DFT results

HSE06@PBE run on K2NiF4-type Ba2SnO4(001) surface, 6.6 Å slab finished: ionization potential (IP) = 4.88 eV
r²SCAN run on Ge2SiH, sheet, with Cl for the outermost H finished: ionization potential (IP) = 6.04 eV
PBE0@PBE run on molybdomenite (PbSeO3), two-dimensional crystal, number of layers: 1 finished: ionization potential (IP) = 7.20 eV
PBE run on BaCaGa4P4(11-20) surface (P-3m1), 7.9 Å slab finished: ionization potential (IP) = 3.29 eV